Calculations on Y2MgAu3 (space group P-3m1) with r2SCAN yield an ε2 at 3 eV excluding the intraband (Drude) term of 8.2 and an ε2 at 5 eV excluding the intraband (Drude) term of 5.6.
With r2SCAN, we obtain for SrCu5P3 (space group Cmcm) an ε2 at 0.5 eV excluding the intraband (Drude) term of 32, an ε2 at 0.75 eV excluding the intraband (Drude) term of 34, an ε2 at 1 eV excluding the intraband (Drude) term of 20, an ε2 at 1.25 eV excluding the intraband (Drude) term of 12, an ε2 at 1.5 eV excluding the intraband (Drude) term of 8.6 and an ε2 at 2 eV excluding the intraband (Drude) term of 9.4.